| formula | functional | remark | result |
|---|---|---|---|
| film of Pt(110) on LaRh(010) | r2SCAN+rVV10 | - | separation work 4.11 J m-2; closest atomic contact across the interface 2.75 Å; contact potential difference Φ(Pt) − Φ(LaRh) 2.58 eV |
| TiB2/InP(110) | DFT-r2SCAN | - | specific interfacial energy 2.16 J m-2 |
| SrHg(110) contact to SiGe(110) | r2SCAN+rVV10 with HSE06 band edges | this method failed a lab check: a barrier's change between two metals on one substrate | Schottky barrier height for electrons 0.876 eV; Schottky barrier height for holes 0.133 eV |
| film of MnBi(10-11) on MnPt(110) | r2SCAN+rVV10 | - | separation work 2.24 J m-2; closest atomic contact across the interface 2.52 Å; contact potential difference Φ(MnBi) − Φ(MnPt) -1.06 eV |
| Hf2Sc2O7 in contact with 4H-SiC | r2SCAN with hybrid band edges | a learned potential made the glass; this method failed a lab check: barrier for electrons | E_c(Hf2Sc2O7) - E_c(4H-SiC) 0.859 eV |
| film of YPt2(111) on InSe(0001) [P6_3/mmc] | r2SCAN+rVV10 | - | closest atomic contact across the interface 2.43 Å; interface dipole potential step ΔV -1.48 eV |
| Pt3Te4(0001) contact to CaPdF6(01-12) | r2SCAN+rVV10 with HSE06 band edges | this method failed a lab check: a barrier's change between two metals on one substrate | Schottky barrier height for electrons 0.667 eV; Schottky barrier height for holes 3.77 eV |
| AlB2-type YSi2(11-20) contact to InSe(0001) [P6_3/mmc] | r2SCAN+rVV10 with HSE06 band edges | this method failed a lab check: a barrier's change between two metals on one substrate | Schottky barrier height for electrons -0.451 eV; Schottky barrier height for holes 1.57 eV |
| IrO2(110)/single-layer PtSe2 junction | r2SCAN+rVV10 | - | work of separation without relaxation 1.08 J m-2; out-of-plane spacing between the 2D layer and the electrode 1.61 Å; WF of the contact 6.05 eV; vacuum level shift on adding the 2D layer -1.19 eV |
| film of ZrSi2(021) on InP(110), lattice match 2 | r2SCAN+rVV10 | this method failed a lab check: work of separation | separation work 1.19 J m-2 |
| film of MnS(100) on TeO2(100) | r2SCAN+rVV10 | - | separation work 0.374 J m-2; closest atomic contact across the interface 2.03 Å; interface dipole potential step ΔV 0.677 eV |
| film of ErMg(111) on TiO2(101) [P4_2/mnm], lattice match 2 | r2SCAN+rVV10 | - | closest atomic contact across the interface 2.03 Å; interface dipole potential step ΔV -1.12 eV |
| 1L-MoSe2/1L-WSeS | r2SCAN+rVV10 | - | interlayer binding energy 17.5 meV/Å^2; d_interlayer 3.47 Å; potential step due to the interface dipole -0.0321 eV |
| Cmcm NiB(010) on Pca21 ZrO2(110) | r2SCAN+rVV10 | this method failed a lab check: work of separation | separation work 1.18 J m-2 |
| BaAl2O4(0001) on a KCuO2(010) substrate | r2SCAN+rVV10 with HSE06 band edges | - | E_v(BaAl2O4) - E_v(KCuO2) 0.804 eV; E_c(BaAl2O4) - E_c(KCuO2) 3.50 eV |
| film of XeF4(10-2) on SnO2(100) | r2SCAN+rVV10 | - | separation work 1.04 J m-2; closest atomic contact across the interface 1.93 Å; interface dipole potential step ΔV 0.198 eV |